Computed values

DFT-HSE06 gives Zn on the Ga site in BiGa2Au9 (space group P6/mmm) (1 in 6) (remark: doubtful: it relaxed to a cell whose proportions differ from the given one's by over 8%) a density of states N(E) averaged over approximately EF ± 0.4 eV of 0.250 states/eV per atom.